compound, symmetry, case, functional, remark, total magnetic moment per atom [μB/atom]
NaFeHf2O6, "Amm2, orthorhombic", -, HSE06, not the ground state, 0.5
Cr3Fe3Ni2C2, "P-4m2, tetragonal", -0.8% strain applied along the [110] axis, PBEsol, doubtful, 0.6
HfMo2TiO8, P2/m, "+1.5% uniaxial strain along [001], other dimensions held", PBEsol, -, 0.3
La2CoSnO6, "Fm-3m, cubic", -, r2SCAN, -, 0.3
L10 PtMn, -, -, WC, -, 0.0
inverse trirutile iron tellurate, -, ferromagnetic order, PBEsol, -, 0.3
MgCuZn2O4, P-42m, -, PBE, -, 0.1
MnCoAl2, "P4/mmm, tetragonal", -, PBE, -, 0.5
HfWTi2O8, Cmmm, -3% uniaxial strain along [100], HSEsol, -, 0.2
CoCu, "R-3m, rhombohedral", -, PBE, -, 0.8
Fe2PtNi5, "Pmmm, orthorhombic", -, PBE, -, 1.2
EuTiB3, "P2_1/m, monoclinic", -, PBE+U, -, 0.0